When Ga2 I8 Ti1 (space group C2/m, no. 12) is calculated with r2SCAN+U+rVV10, the energy of formation is -0.68 eV/atom.

We ran r²SCAN on ordered TiTa0.5Nb0.5C2 (space group P2/m, no. 10) and found that its energy of formation is -0.87 eV/atom.

When Al5 Cu6 Y1 (space group Fddd, no. 70) is calculated with r²SCAN, the energy of formation is -0.41 eV/atom.

When Li2FeV(PO4)2(OH)2 (space group P-1) is calculated with r2SCAN+U, the energy of formation is -2.26 eV/atom.

We ran r²SCAN on nickel monoaluminide (NiAl) (space group C2/m, no. 12) and found that its energy of formation is -0.58 eV/atom. In the lab, NiAl (B2, Pm-3m) shows a formation enthalpy of -120 kJ/mol, or -0.61 eV/atom.

We ran r2SCAN+U on Cd2PdNpO6 (space group C2/m) and found that its energy of formation is -1.82 eV/atom.

We ran r²SCAN on Al3 Ga2 Ta2 Zn1 (space group P-4m2, no. 115) and found that its energy of formation is -0.26 eV/atom.

When MgVRh (space group I4/mmm) is calculated with r²SCAN, the energy of formation is -0.38 eV/atom.

When In4 Rh2 Zr5 (space group Pbam, no. 55) is calculated with r²SCAN, the energy of formation is -0.65 eV/atom.

When Nb1 Rh3 V2 (space group P4/mmm, no. 123) is calculated with r²SCAN, the energy of formation is -0.43 eV/atom.

When MgCrB4 (space group P6/mmm) is calculated with r²SCAN, the energy of formation is -0.27 eV/atom.

When Cs3 Np1 S4 (space group Cmmm, no. 65) is calculated with r2SCAN+rVV10, the energy of formation is -1.49 eV/atom.